At the r2SCAN level, the Li–N complex (Li$_\text{i}$–N$_\text{O}$) in monoclinic HfO$_{2}$ (global-minimum configuration found for each charge state) (remark: the pair may not be bound; not checked against measurements) shows a relaxation volume for q = +3, E$_{F}$ at the VBM of 4.6 Å^3 and a relaxation volume in charge state +3 with the Fermi level at the conduction band minimum of 7.2 Å^3.
According to HSE06, the C–B complex (C$_\text{i}$–B$_\text{C}$) in 4H-SiC [P6$_{3}$mc, #186] (global-minimum configuration found for each charge state) (remark: not checked against measurements) has a relaxation volume for q = -1, E$_{F}$ at the VBM of 15.2 Å^3, a relaxation volume in charge state -1 with the Fermi level at the conduction band minimum of 14.8 Å^3, a gradient of formation energy against tensile biaxial strain, (001) plane, charge -1, p-type limit (E$_{F}$ at VBM) of -393 meV/%, a minimum ∂E$_{form}$/∂ε over orientations, uniaxial tension along [100] with lateral relaxation, charge state -1, Fermi level at E$_{v}$ of -191 meV/% and a max. dE_f/dε over orientations (uniaxial stress ∥ [100], tensile ε > 0, q = -1, E$_{F}$ = E$_{VBM}$) of -84 meV/%.
At the r2SCAN level, the N–C complex (N$_\text{i}$–C$_\text{Si}$) in diamond cubic Si [Fd$\bar{3}$m, #227] (global-minimum configuration found for each charge state) shows an Ω$_{rel}$ at q = 0 of -20.2 Å^3, a lower bound over defect orientations of the formation energy change per unit tensile biaxial strain in the (001) plane, defect charge 0 of 63 meV/%, a (dE_f/dε_∥)_max over orientations, (001) biaxial strain, tension positive, q = 0 of 338 meV/%, a lowest slope of formation energy vs. tensile strain among defect orientations, uniaxial stress along [110], charge 0 of 14 meV/% and a highest slope of formation energy vs. tensile strain among defect orientations, uniaxial stress along [110], charge 0 of 221 meV/%.
At the DD-r²SCAN level, a vacancy of O in theta-Al2O3 [C2/m] (in its lowest form at each charge) (remark: not checked against measurements) shows a relaxation volume for q = +2, E$_{F}$ at the VBM of 1.7 Å^3, a relaxation volume in charge state +2 with the Fermi level at the conduction band minimum of 16.2 Å^3, a gradient of formation energy against tensile biaxial strain, (001) plane, charge +2, p-type limit (E$_{F}$ at VBM) of 69 meV/% and a formation energy change per unit tensile strain under [100] uniaxial stress, q = +2, E$_{F}$ at the valence band maximum of 44 meV/%.